Calculated properties

- Ti2NbRh3 (P4/mmm), (110) surface, 8.2 Å film: PBEsol work function Φ 4.3 eV
- Pt5YMg4(101) slab (P4/mmm), 9.8 Å slab: HSE06 calculated bandgap 0.0 eV
- YAsSe(010) slab (Pnma), 9.6 Å slab: HSE06 (remark: doubtful) work function Φ 4.9 eV
- Ir6ZrHfGe8 (Cm): PBEsol near-Fermi-level density of states (DOS, window half-width ≈ 0.4 eV) 0.466 states/eV per atom, alloy formation enthalpy from the Pm parent compounds ZrIr3Ge4 and HfIr3Ge4 0.028 meV per atom
- Al3CuNi(11-20) slab (R3m), 4.2 Å slab: PBEsol work function Φ 4.5 eV
- NiUBa2O6 (Fm-3m): PET-OMat-S (machine-learned potential) K_0 111 GPa
- Nb5Se4(001) slab (I4/m), 3.4 Å slab: PBEsol near-Fermi-level density of states (DOS, window half-width ≈ 0.2 eV) 0.749 states/eV per atom
- Al8Rh(100) slab (I4/mmm), 12.6 Å slab: HSE06 calculated bandgap 0.0 eV
- Sn4Au3AgLa2 (P-4m2), Vac_La⁰ defect, 30-atom supercell, referenced to the pure elements: N12 (remark: doubtful: it includes the strain energy of another functional's geometry) defect formation energy 3.8 eV
- SrS3(100) slab (P-421m), 6.7 Å slab: HSE06 surface energy σ 0.3 J/m2
- Co3Ti (P63/mmc): LDA net magnetization 0.2 μ_B/atom
- pyrite-type FeTe2(001) slab (Pa-3), 12.4 Å slab: r2SCAN surface energy σ 0.8 J/m2
- Ag, Pt_Ag defect, x_Pt = 6.25%: r2SCAN lattice parameter a 4.091 Å, average distance from the dopant site to its 12 nearest neighbors 2.879 Å, change in cell volume per atom -1.038 %
- Fe4ZnGa (C2/m), (110) surface, 10.5 Å film: HSE06 (remark: doubtful: the result may have an error that comes from the set-up or the analysis) maximum spin magnetic moment on a single atom 3.065 Bohr magnetons
- MoRh2Cu (I4/mmm), (100) surface, 3.8 Å film: BEEF-vdW (remark: doubtful: it includes the strain energy of another functional's geometry) surface energy σ 2.3 J/m2
- Sc2HfPd3Ge3 (Amm2), (010) surface, 11.6 Å film: r²SCAN+D3(BJ) work function Φ 3.5 eV
- Al3Ga5Sb8 (Cm), Si_Ga defect (site 2 of 3), x_Si = 20%: PBEsol calculated E_gap (HOMO-LUMO) 0.000 eV
- SrRhSn (P4/nmm), (100) surface, 6.7 Å film: HSEsol work function Φ 2.9 eV
- AlGa4N3P2(100) slab (C2), 15.4 Å slab: HISS calculated lowest direct bandgap 1.570 eV
- NiHf6Si2 (P-62m), Al_Si defect, 1 out of 6: r²SCAN+SOC (remark: doubtful: it includes the strain energy of another functional's geometry) ΔE_sub 1.0 eV
- YLiS2 (R-3m): HSE06 atomic volume 20 Å3/atom
- AlPt6Mg5(001) slab (Immm), 12.4 Å slab: r2SCAN average nearest-neighbor distance ⟨d_NN⟩ 2.645 Å, distance between the top and bottom atomic planes of the slab 11.09 Å, min. internuclear distance 2.526 Å
- Ba2Cu3BiO6 (P4/mmm), (101) surface, 3.7 Å film: HSE06 near-Fermi-level density of states (DOS, window half-width ≈ 0.2 eV) 0.591 states/eV per atom
- Pd4MoW(110) slab (P4/mmm), 7.7 Å slab: PBEsol work function Φ 4.8 eV